post-reactive complex for RuF5 + AlCl3 → RuClF4 + AlCl2F (ligand exchange, gas phase), quartet; PW6B95-D3(BJ)//ωB97X-D3(BJ) (remark: not checked against measurements; spin-contaminated); relative enthalpy at 298 K (vs. separated reactants) -270.0 kJ mol⁻¹
post-reactive complex for Zn(CH3)2 + BH3 → ZnH(CH3) + BH2CH3 (ligand exchange, gas phase), singlet; PBE0-D3(BJ)//ωB97X-D3(BJ) (remark: not checked against measurements); relative enthalpy at 298 K (vs. separated reactants) -147.3 kJ mol⁻¹
intermediate of the gas-phase protolysis Pt(MeCp)(CH3)3 + HCl → Pt(MeCp)(CH3)2Cl + CH4, singlet, whose only reacting bonds are the old Pt-C and the new H-C; r2SCAN-D4//ωB97X-D3(BJ) (remark: not checked against measurements); relative enthalpy at 298 K (vs. separated reactants) 101.1 kJ mol⁻¹
reactant complex of the gas-phase reaction Al(CH3CH(CH3)O)(CH3)2 + Si(NH2)4 → Al(CH3)2(NH2) + Si(NH2)3(OCH(CH3)2), singlet; second reactant: a molecular model of an amino group; surface modeled: silicon nitride; PBE0-D3(BJ)//ωB97X-D3(BJ) (remark: not checked against measurements); relative enthalpy at 298 K (vs. separated reactants) -120.4 kJ mol⁻¹
pre-reactive complex for gas-phase ligand exchange between GaF3 and SiH3N(CH3)2 to give Ga(N(CH3)2)F2 and SiH3F, singlet; PBE0-D3(BJ)//ωB97X-D3(BJ) (remark: not checked against measurements); relative enthalpy at 298 K (vs. separated reactants) -152.8 kJ mol⁻¹
intermediate complex in the gas-phase insertion reaction of AlH(CH3)2 with SiCl2 forming Al(SiHCl2)(CH3)2, singlet, with both the old and the new bonds, off the path; r2SCAN-D4//ωB97X-D3(BJ) (remark: not checked against measurements); relative enthalpy at 298 K (vs. separated reactants) -137.7 kJ mol⁻¹
ligand-exchange intermediate for TaCl5(g) + AlI3(g) → TaCl4I(g) + AlClI2(g), singlet, with both the old and the new bonds; ωB97M-V//ωB97X-D3(BJ) (remark: not checked against measurements); relative enthalpy at 298 K (vs. separated reactants) -86.3 kJ mol⁻¹
pre-reaction complex of the gas-phase protolysis Rh(CH2CHCH2)3 + HCOOH → Rh(CH2CHCH2)2(HCOO) + CH3CHCH2, singlet; PBE0-D3(BJ)//ωB97X-D3(BJ) (remark: not checked against measurements); relative enthalpy at 298 K (vs. separated reactants) -30.6 kJ mol⁻¹
product complex of the gas-phase reaction Hf(N(CH3)2)3Cp + HOSiH2OSiH2OH → Hf(OSiH2OSiH2OH)(N(CH3)2)3 + CpH, singlet; second reactant: a molecular model of a pair of neighbouring silanols; surface modeled: silica; ωB97M-V//ωB97X-D3(BJ) (remark: not checked against measurements); relative enthalpy at 298 K (vs. separated reactants) -80.0 kJ mol⁻¹
ligand-exchange intermediate for HfCl4(g) + AlI3(g) → HfCl3I(g) + AlClI2(g), singlet, with both the old and the new bonds; PW6B95-D3(BJ)//ωB97X-D3(BJ) (remark: not checked against measurements); relative enthalpy at 298 K (vs. separated reactants) -75.7 kJ mol⁻¹
reactant complex (RC) for MoF6 + Si(NH2)4 → Mo(NH2)F5 + SiF(NH2)3 in the gas phase, singlet; second reactant: a molecular model of an amino group; surface modeled: silicon nitride; PBE0-D3(BJ)//ωB97X-D3(BJ) (remark: not checked against measurements); relative enthalpy at 298 K (vs. separated reactants) -57.4 kJ mol⁻¹
reactant complex of the gas-phase ligand exchange Ta((CH3)3CN)(N(CH3)2)3 + AlH3 → TaH((CH3)3CN)(N(CH3)2)2 + AlH2(N(CH3)2), singlet; ωB97M-V//ωB97X-D3(BJ) (remark: not checked against measurements); relative enthalpy at 298 K (vs. separated reactants) -169.2 kJ mol⁻¹
the reactant complex of the gas-phase ligand exchange NiCp2 + Al(CH3)3 → Ni(CH3)Cp + Al(CH3)2Cp, triplet; PBE0-D3(BJ)//ωB97X-D3(BJ) (remark: not checked against measurements); relative enthalpy at 298 K (vs. separated reactants) -16.3 kJ mol⁻¹
pre-reaction complex of the gas-phase protolysis BCl3 + N2H4 → BCl2NHNH2 + HCl, singlet; r2SCAN-D4//ωB97X-D3(BJ) (remark: not checked against measurements); relative enthalpy at 298 K (vs. separated reactants) -127.2 kJ mol⁻¹
the product complex of the gas-phase silylation TiF4 + SiHCl3 → Ti(SiCl3)F3 + HF, singlet; PW6B95-D3(BJ)//ωB97X-D3(BJ) (remark: not checked against measurements); relative enthalpy at 298 K (vs. separated reactants) 151.7 kJ mol⁻¹
reactant complex of the gas-phase protolysis NiCp2 + HCOOH → Ni(HCOO)Cp + CpH, triplet; ωB97M-V//ωB97X-D3(BJ) (remark: not checked against measurements); relative enthalpy at 298 K (vs. separated reactants) -17.9 kJ mol⁻¹
product complex of the gas-phase protolysis Ru(EtCp)2 + N2H4 → Ru(NH2NH)(EtCp) + EtCpH, singlet; EtCpH: 1-ethylcyclopentadiene; ωB97M-V//ωB97X-D3(BJ) (remark: not checked against measurements); relative enthalpy at 298 K (vs. separated reactants) 127.1 kJ mol⁻¹
RhCl(CO)2···N2H4 precursor complex on the gas-phase oxidative-addition pathway to Rh(NH2)2Cl(CO)2, singlet; PBE0-D3(BJ)//ωB97X-D3(BJ) (remark: not checked against measurements); relative enthalpy at 298 K (vs. separated reactants) -157.4 kJ mol⁻¹
product complex of the gas-phase reaction Hf(CH3O)3Cp + Si(OH)(NH2)3 → Hf(OSi(NH2)3)(CH3O)2Cp + CH3OH, singlet; second reactant: a molecular model of a silanol on nitride; surface modeled: silicon nitride; r2SCAN-D4//ωB97X-D3(BJ) (remark: not checked against measurements); relative enthalpy at 298 K (vs. separated reactants) -80.0 kJ mol⁻¹
the reactant complex of the gas-phase reaction HfCl4 + SiH3OH → Hf(OSiH3)Cl3 + HCl, singlet; second reactant: a molecular model of a lone silanol, in its smallest model; surface modeled: silica; PW6B95-D3(BJ)//ωB97X-D3(BJ) (remark: not checked against measurements); relative enthalpy at 298 K (vs. separated reactants) -65.5 kJ mol⁻¹
reactant complex of the gas-phase abstraction Ru(cymene)(chd) + H → Ru(cyclo[CH2CHCHCHCHCH])(cymene) + H2, doublet; chd: 1,3-cyclohexadiene, cymene: p-cymene; PW6B95-D3(BJ)//ωB97X-D3(BJ) (remark: not checked against measurements); relative enthalpy at 298 K (vs. separated reactants) -77.8 kJ mol⁻¹
post-reactive complex for InCl3 + Zn(C2H5)2 → In(C2H5)Cl2 + Zn(C2H5)Cl (ligand exchange, gas phase), singlet; ωB97M-V//ωB97X-D3(BJ) (remark: not checked against measurements); relative enthalpy at 298 K (vs. separated reactants) -172.2 kJ mol⁻¹
reactant complex of the gas-phase oxidative addition Ru(tmm)(CO)2 + CH4 → RuH(CH3)(tmm)(CO)2, singlet; tmm: trimethylenemethane; r2SCAN-D4//ωB97X-D3(BJ) (remark: not checked against measurements); relative enthalpy at 298 K (vs. separated reactants) -35.3 kJ mol⁻¹
pre-reaction complex of the gas-phase protolysis HfF4 + HCOOH → Hf(HCOO)F3 + HF, singlet; ωB97M-V//ωB97X-D3(BJ) (remark: not checked against measurements); relative enthalpy at 298 K (vs. separated reactants) -97.9 kJ mol⁻¹